| Crystal | Space group | Method | Result |
|---|---|---|---|
| RbNaCoMnSe₃ | C2/m, No. 12 | r2SCAN meta-GGA | mass density 3.65 g/cm³; E_compound − E_competing phases 62 meV/atom; cohesive energy of the solid 3.42 eV per atom |
| Co2ZrSe3 | C2/m | r2SCAN+rVV10 | mass density 5.84 g/cm³; E_compound − E_competing phases 64 meV/atom; cohesive energy of the solid 4.83 eV per atom; DOS at the Fermi level 0.35 per eV per atom |